Calculated properties

We ran r2SCAN on HSE06 geometries on the Ir_Si defect in α-quartz SiO2 [No. 154] (charge 0, spin 3/2, about C1 symmetry, nucleus: O with 2 Si at 1.61 Å, 3.57 Å from the atom with the most spin) (remark: in a test radical the isotropic part was over 25% off the all-electron value) and found that its isotropic ¹⁷O HFCC is -2.13 MHz and its electron–nuclear dipolar coupling constant T for ¹⁷O (A∥ = A_iso + 2T) is -0.44 MHz. We ran HSE06 on r2SCAN geometries on a Ga atom (neighbours O at 1.85, 1.94, 1.97, 1.99 and 2.04 Å; nearest metal Ga at 2.84 Å; 4.25 Å from the defect) at an O vacancy holding one H (charge 0; as H on metal; the missing O was bonded to 3 In and 1 Ga; nearest metals Zn at 1.7 Å, Ga at 1.8 Å, In at 2.5 Å, Zn at 2.9 Å and Zn at 3.5 Å) in amorphous oxide with a metal composition of In:Ga:Zn = 3:1:2 (remark: not checked against measurements; a learned potential made the glass; this method's Ga and In couplings were 30 to 70% too small in two measured radicals; the isotropic part lacks core polarization; this form is never the stable one in HSE06) and found that its isotropic average Tr(A)/3 of the ⁶⁹Ga hyperfine tensor is 45.7 MHz, its principal value of A(⁶⁹Ga) with the smallest magnitude is 43.9 MHz, its principal ⁶⁹Ga HFCC (middle in magnitude) is 44.3 MHz and its largest-magnitude ⁶⁹Ga A-tensor principal component is 49.0 MHz. We ran LC-ωPBE-D3(BJ)/SMD//B3LYP-D4 with no outer waters on the aqueous conversion of [Cd(H3SiO4)(H2O)5]⁺ (octahedral, singlet, ligand bound by 1 O, protonated at O ×3) to [Cd(H3SiO4)(H2O)4]⁺ (trigonal bipyramidal, singlet, ligand bound by 1 O, protonated at O ×3) (balanced by liquid water; ligand, in any protonation state: silicate) (remark: not checked against measurements) and found that its ΔG°(25 °C) is 3.2 kJ mol⁻¹. When the gas-phase reaction Al(CH3CH(CH2)CH3)2(dmap) → AlH(CH3CH(CH2)CH3)(dmap) + CH3C(CH2)CH3 (dmap: 1-dimethylamino-2-propoxide) is calculated with CCSD(T)//PBE0-D3(BJ) (remark: the same calculation in ωB97M-V missed its lab check on main-group barriers), the transition-state enthalpy relative to reactants at 298 K, one step is 177.7 kJ mol⁻¹. We ran transition-state theory on rev-vdW-DF2//r2SCAN+rVV10 on H2O adsorbed on a full inhibitor layer of HCOOH (bound by HCOOH + NH2* → CHO2* + NH3; 4.3 per nm²) on amorphous Si3N4 with 4.3 NH2 and 4.3 NH per nm² (1.16 nm² cell, gas at 10 Pa) (remark: r2SCAN+rVV10 missed its lab check on layers' densities and losses; one patch of a glass that a learned potential made; the slab has a lower form) and found that its log10 of the equilibrium fractional coverage by the intact molecule at 250 °C, ignoring reactions is -7.6. We ran PBEsol on r2SCAN+rVV10 geometries on a slab model of the monoclinic Hf0.5Zr0.5O2 (001) surface (P21/c, free-standing, 6 cation layers) (alternating Hf/Zr layers, coverage of 2 HF per 27 Å² surface cell on each side) (remark: not checked against measurements) and found that its γ_surf (mean of both faces, relative to the crystal and free HF at 0 K) is -0.68 J m⁻², its excess energy over the bulk monoclinic (P21/c) polymorph and free HF molecules at 0 K is -189.1 meV per cation, its polymorph energy of the bulk from which the slab was cut, measured from the monoclinic (P21/c) bulk is 0.1 meV per cation and its ΔE per adsorbed HF with respect to the clean film (negative when adsorption is favored) is -1.912 eV. We ran harmonic transition-state theory on optB88-vdW//rev-vdW-DF2 on the reaction CH2NH2* → CH2* + NH2* on Si-terminated TaSi2(10-12) (remark: the same calculation in rev-vdW-DF2 missed its lab check on barriers) and found that its log10 of the forward rate coefficient in s⁻¹ at 200 °C is 0.9, its log10 of the forward rate coefficient in s⁻¹ at 300 °C is 3.2 and its log10 of the forward rate coefficient in s⁻¹ at 400 °C is 4.8. When an O atom (neighbours In at 2.12 Å (which has 6 O), In at 2.14 Å (6 O), In at 2.20 Å (5 O), In at 2.25 Å (6 O); 2.53 Å from the defect) at interstitial H (charge -1; as H on metal; nearest metals In at 1.9 Å, In at 1.9 Å, In at 2.5 Å, In at 2.8 Å and Zn at 3.3 Å) in amorphous oxide with a metal composition of In:Ga:Zn = 5:1:3 is calculated with HSE06 on r2SCAN geometries (remark: such values missed their lab check; a learned potential made the glass; usually not the lowest form at this charge; the sign means little, as η is near 1), the ¹⁷O quadrupole coupling constant (C_Q) is 1.74 MHz and the electric field gradient asymmetry parameter is 0.92. When the reaction SiMe3(NMe2) → SiMe3* + NMe2* (SiMe3(NMe2) = (dimethylamino)trimethylsilane) on bare amorphous Al2O3 (1.11 nm² cell) is calculated with r2SCAN+rVV10 (remark: not checked against measurements; one patch of a glass that a learned potential made), the reaction energy to the adsorbed products, relative to the separated reactants is -2.17 eV. When the aqueous cleavage of the Sn-O bond of Sn(OH)3-OSn(OH)3 (a cluster model of SnO2) by water (4 further explicit waters, in pure water, hydrolysis) is calculated with ωB97M-V/SMD//B3LYP-D4 (remark: this method missed its lab check; the metal has fewer neighbors than in many solids, so may react far more easily than its film; the metal may hold too few waters; ωB97M-V's barriers on metals are below measured ones; forms with a further bridge, which can be much lower, were left out), the Gibbs free energy barrier at 25 °C (largest rise from the reactants or any preceding minimum) is 43.9 kJ mol⁻¹ and the decadic logarithm of the Eyring–Polanyi rate per bond in s⁻¹ at 25 °C in neat water is 5.1. When an ordered alloy with Sn on 1 of 8 Al sites in AlN [No. 186] (wurtzite phase, neutral Al7SnN8 cell with P3m1 symmetry) is calculated with DFT-PBEsol, the average lattice parameter a referred to the host unit cell is 3.169 Å and the mean c lattice constant per host cell is 5.147 Å. We ran DFT-PBEsol on wurtzite GaN with B on 4.17% of the cation sites ((0001) film at -1% biaxial strain, one quasi-random Ga46B2N48 cell, uniform polarization reversal through the layered hexagonal structure) (remark: not checked against measurements) and found that its ΔEsw (switching barrier) is 560.2 meV per formula unit and its energy of the polarization-reversed state with respect to the starting state, for a fixed dopant arrangement is 0.0 meV per formula unit. When the N_Si–Zn_Si center in diamond cubic Si (net charge 0, electron spin 1/2, roughly Cs local symmetry) is calculated with DD-PBE0 on HSE06 geometries, the total spin population on the N atoms is 0.01 electrons, the total spin population on the Si atoms is 0.89 electrons and the total spin population on the Zn atoms is 0.10 electrons. When one Cl2 molecule in fluorosilicate glass (SiOF) with 7% F (modelled as Si36F8O68) (at one cell's bottleneck, in a ring of 11 Si and 11 O atoms, centred 2.14 Å from the nearest atom of the undisturbed glass, closest contact Cl to O 2.73 Å) is calculated with rev-vdW-DF2 on r2SCAN+rVV10 geometries (remark: not checked against measurements; the glass is a bond-switching model), the Ea for permeation (highest transition state on the easiest route through the glass vs. the free gas) is 1.49 eV and the energy barrier for diffusion along the easiest path through the glass (highest point minus lowest-energy site) is 1.96 eV. When the gas-phase reaction SnMe3(GeH3) → SnMe3 + GeH3 is calculated with a collision-limit estimate on PBE0-D3(BJ) (remark: not checked against measurements), the log10 of the upper-bound first-order rate constant (s⁻¹) in the high-pressure limit at 200 °C is -11.2, the log10 of the upper-bound first-order rate constant (s⁻¹) in the high-pressure limit at 300 °C is -6.1 and the log10 of the upper-bound first-order rate constant (s⁻¹) in the high-pressure limit at 400 °C is -2.5. We ran RPBE//rev-vdW-DF2 on CH4(a) → CH3(a) + H(a) on the Ru(0001) facet and found that its apparent activation barrier, referenced to the gas-phase reactant is 1.08 eV.